Calculated properties

Formula; Space group; System; Method; DOS near E_F (about ±0.4 eV) [states/eV per atom]
MgTiRh4Zn2; P4/mmm, no. 123; neutral vacancy on the Zn sublattice (site 2 of 2), simulation box of 32 atoms; r²SCAN; 0.459
La3Y3ScSe8; R-3m; neutral Se vacancy (5-fold site), 30-atom cell; AM05; 0.534